Calculated properties

Q: What does RPBE on r2SCAN geometries give for Cu on Sc's site at the superlattice intrinsic stacking fault on (111) in Al3Sc [Pm-3m] (with a shift of 1/3[-1-12]) (remark: not checked against measurements; a lower structure may be missing)?
A: The E$_{seg}$ at the site nearest the fault plane, negative for binding is -0.380 eV.

Q: What does r²SCAN give for interstitial B atom at a coherent twin interface on the (112) plane of Nb [Im-3m] (after in-plane rigid-body translation from the ideal configuration) (remark: not checked against measurements; may be too low, as whole planes slid; may not be converged with the cell's size)?
A: The E$_{seg}$ at the most favorable fault site, negative for attraction to the fault is -0.228 eV.

Task: estimate the HSE06 on r2SCAN geometries (VASP) result for Al-site Sc at the (111) ISF in AlSb [F-43m] (in the q = 0 charge state) (remark: not checked against measurements).
Answer: E$_{seg}$ at the site nearest the fault plane, negative for binding -0.068 eV

Task: estimate the HSE06 on r2SCAN geometries result for substitutional Sc solute on the In site at a coherent (111) twin boundary in InAs [F-43m] (rotational twin, defect charge q = 0) (remark: not checked against measurements).
Answer: E$_{seg}$ at the site nearest the fault plane, negative for binding -0.037 eV

Task: estimate the PBEsol on rescaled r2SCAN geometries (VASP) result for As-site Ge at the (111) ISF in GaAs [F-43m] (in the q = -1 charge state) (remark: not checked against measurements; uncertain by about 0.005 eV from the potential step across the fault).
Answer: dopant segregation energy at the site closest to the fault plane, taken from the side of the polar fault with the lower dopant energy, negative values meaning segregation is favored 0.022 eV and minimum segregation energy over sites near the planar fault, for the side of the polar fault on which the defect has the lower energy, negative if bound to the fault 0.010 eV

Task: estimate the r²SCAN result for O_N at the (0001) I1 stacking fault in AlN [P6$_3$mc] (in the q = +1 charge state) (remark: not checked against measurements).
Answer: dopant segregation energy at the site closest to the fault plane, taken from the side of the polar fault with the lower dopant energy, negative values meaning segregation is favored 0.210 eV and minimum segregation energy over sites near the planar fault, for the side of the polar fault on which the defect has the lower energy, negative if bound to the fault 0.004 eV

Task: estimate the r²SCAN result for substitutional Ti on the W site at the maximum of the generalized stacking fault energy (GSFE) curve for 1/2[1-11] slip on the (110) plane in W [Im-3m] (remark: not checked against measurements).
Answer: E$_{seg}$ at the site nearest the fault plane, negative for binding -0.024 eV and Δγ per 1% of sites (dilute random solution estimate) 5.8 mJ/m²

Q: What does PBEsol on r2SCAN geometries give for substitutional Sc solute on the Ta site at a coherent (112) twin boundary in Ta [Im-3m] (after in-plane rigid-body translation from the ideal configuration) (remark: not checked against measurements; the reference site may not be converged)?
A: The E$_{seg}$ at the site nearest the fault plane, negative for binding is -0.175 eV.

Q: What does RPBE on r2SCAN geometries give for interstitial H at the coherent twin boundary on (111) in Ru [Fm-3m] (remark: not checked against measurements)?
A: The E$_{seg}$ at the most favorable fault site, negative for attraction to the fault is 0.154 eV and the ΔE$_{seg}$ (most favorable site near the fault, negative = segregation favored) is 0.015 eV.

Q: What does r2SCAN (VASP) give for Si-site Zr at the (111) ISF in SiC [F-43m] (in the q = 0 charge state) (remark: not checked against measurements)?
A: The E$_{seg}$ at the site nearest the fault plane, negative for binding is -0.223 eV, the ΔE$_{seg}$ (most favorable site near the fault, negative = segregation favored) is -0.227 eV and the change in the fault energy per 1% of sites (of the Si sites, estimated for a dilute random solution) is -6.8 mJ/m².

Q: What does PBEsol on r2SCAN geometries give for V on Rh's site at the coherent twin boundary on (111) in Rh [Fm-3m] (remark: not checked against measurements)?
A: The E$_{seg}$ at the site nearest the fault plane, negative for binding is -0.074 eV and the ΔE$_{seg}$ (most favorable site near the fault, negative = segregation favored) is -0.095 eV.

Task: estimate the PBEsol on rescaled r2SCAN geometries (VASP) result for C substituting for Ge at the I3-type (T2) stacking fault on the (0001) plane of Ge [P6$_3$/mmc] (in the q = 0 charge state) (remark: not checked against measurements).
Answer: E$_{seg}$ at the site nearest the fault plane, negative for binding 0.008 eV and ΔE$_{seg}$ (most favorable site near the fault, negative = segregation favored) -0.033 eV